Computed values

The reaction Mg-O + HCl → Mg-Cl + H-O of one molecule with one Mg-O bond in amorphous MgSiO3 network (at one 1.92 Å bond picked as typical, with the attacked Mg bonded to 6 O, and the leaving O to 1 Si and 2 Mg at angles of 127° and 128° to the bond, in the product) was studied in r2SCAN+rVV10 (remark: a learned potential made the glass; other bonds change too; the molecule falls apart with no barrier), where its attacked-Mg Bader charge equals 1.70 e, its Bader charge on the leaving O atom equals -1.52 e, its net atomic charge of the molecule's Cl from Bader analysis equals -0.82 e and its atoms-in-molecules (AIM) net charge of the transferred hydrogen equals 0.65 e.